Simulation summary

When ReMo2O9 (P-3m1) is calculated with DFT (LDA), the N(E) within ~0.4 eV of EF is 0.133 states/eV per atom.